PBEsol on r²SCAN+rVV10 geometries predicts that a free-standing (001) slab of polar orthorhombic (Pca21) HfO2 with 6 cation layers (1×2 slab, polar c axis, 1 added F⁻ at the positive face and as many F on O sites at the negative face per 52 Å² cell) (remark: not checked against measurements; includes the effect of the field from its faces' net charge) has a surface excess energy per unit area, averaged over the top and bottom surfaces and referenced to the crystal and free HF and H2O at 0 K of 1.497 J/m^2 and a ΔE vs. bulk m-phase (P21/c) and free HF and H2O at 0 K of 468.0 meV per cation. r2SCAN meta-GGA gives polar orthorhombic (Pca21) Hf0.75Zr0.25O2 with Sr on 3.12% of the cation sites and compensating vacancies on 1.56% of the O sites (stress-free, one quasi-random Hf23Zr8SrO63 cell, single domain, axis 1 the long one and 3 along the polarization as counted from fluorite) (remark: not checked against measurements) a stiffness coefficient C11 of 361 GPa, a stiffness coefficient C22 of 383 GPa, a stiffness coefficient C33 of 382 GPa, a stiffness coefficient C23 of 124 GPa, a stiffness coefficient C13 of 107 GPa and a stiffness coefficient C12 of 138 GPa.